DFT results

[r²SCAN] Ba2ZnIn4Ge3 (P-4m2): bulk modulus K = 46 GPa